Simulation summary

Fe3Sn2Ge (P6/mmm) by DFT-PBEsol -> modulus of rigidity 69 GPa, E 177 GPa
Ag2In2SeS3 (C2) by r2SCAN+rVV10 -> modulus of rigidity 13 GPa, E 36 GPa
Sc2ReSi2 (P4/mbm) by DFT-r2SCAN -> modulus of rigidity 106 GPa, E 257 GPa
V12Al3C8 (P6_3/mcm) by DFT-r2SCAN -> modulus of rigidity 160 GPa, E 383 GPa
AgNb2O6 (Pbcn) by DFT-r2SCAN -> modulus of rigidity 53 GPa, E 140 GPa
TaNi12In2Te2 (I4mm) by DFT-r2SCAN -> modulus of rigidity 67 GPa, E 176 GPa
Sc4Se5 (I4/m) by DFT-r2SCAN -> modulus of rigidity 48 GPa, E 118 GPa
GdScTeO6 (P321) by DFT-r2SCAN -> modulus of rigidity 51 GPa, E 137 GPa
Pt5In3 (R3m) by DFT-r2SCAN -> modulus of rigidity 57 GPa, E 151 GPa
NdRuSiF (P4/nmm) by DFT-r2SCAN -> modulus of rigidity 66 GPa, E 166 GPa
tantalum(III) nitride (P-6) by DFT-r2SCAN -> modulus of rigidity 226 GPa, E 556 GPa; vs experimental value: TaN (hexagonal): Young's modulus 590 GPa
SrLa3Al4O12 (Im-3m) by DFT-r2SCAN -> modulus of rigidity 113 GPa, E 285 GPa
NaLa2Pd3 (Cmcm) by DFT-r2SCAN -> modulus of rigidity 15 GPa, E 42 GPa
InMoAs22Te12Se24 (Pm) by r2SCAN+rVV10 -> modulus of rigidity 18 GPa, E 45 GPa
Sc2GeS (R-3m) by DFT-r2SCAN -> modulus of rigidity 52 GPa, E 129 GPa
ordered Mg0.25Zn0.75Po (P-43m) by r2SCAN+rVV10 -> modulus of rigidity 16 GPa, E 44 GPa